Formula & Space group & Case & Functional & Remark & Result \\
\hline
4H-SiC & P63mc & Si on C's site next to Si on C's site, in its lowest form at each charge & HSE & not checked against measurements & Fermi level above E$_{V}$ at which the stable charge state changes between +2 and +1, for a hydrostatic volume change of -1.5% 0.906 eV; Fermi level above E$_{V}$ at which the stable charge state changes between +2 and +1, for a hydrostatic volume change of +1.5% 0.811 eV; ε(+2/+1) − E$_{VBM}$ at -2% biaxial (001) strain 1.022 eV; ε(+2/+1) − E$_{VBM}$ at +2% biaxial (001) strain 0.545 eV; defect level E(+2/+1) − E$_{v}$ in the most stable orientation, uniaxially stressed along [100] to -1% strain 0.931 eV; defect level E(+2/+1) − E$_{v}$ in the most stable orientation, uniaxially stressed along [100] to +1% strain 0.822 eV \\
α-aluminium oxide & R$\bar{3}$c, rhombohedral & substitutional Pt impurity at the Al site (Pt$_\text{Al}$), M$_{tot}$ = 1 μ_B at q = -4, M$_{tot}$ = 0 μ_B at q = -5 & DD-r2SCAN & it has rearranged away from the named sites; one charge is never the lowest (negative U); the same atoms are lower as another defect; an unsure charge correction; such values missed their lab check & Franck–Condon relaxation energy in charge state -4 after a vertical transition from charge state -5 2.01 eV; Franck–Condon relaxation energy in charge state -5 after a vertical transition from charge state -4 2.52 eV \\
Ti at the Σ9 (114)[1$\bar{1}$0] symmetric tilt boundary in face-centred cubic Rh & - & substitutional at Rh site, 3.26 solute atoms/nm² & r²SCAN & - & minimum Ti–Ti separation 2.69 Å; shortest titanium-rhodium distance 2.73 Å; Bader partial charge on the Ti solute 1.37 e; GB expansion along the plane normal, referenced to the clean GB 0.04 Å \\
SiO2 on Si0.5Ge0.5(001) strained to Si & - & O vacancy (charge 0; 4.5 Å into the amorphous SiO2 from the interface; nearest its centre are Si at 1.3 Å, Si at 1.3 Å and O at 2.2 Å) in a stack & PBEsol on HSE06 geometries & atoms' shifts narrowly missed their lab check; one small model of the interface; the alloy is an ordered stand-in & initial-state shift in the 1s binding energy of one oxygen atom caused by the defect centered 4.1 Å away 0.00 eV; defect-induced O 1s core-level binding energy shift (initial-state approximation, mean of 2 atoms at 4.2 Å from the defect centre) 0.00 eV \\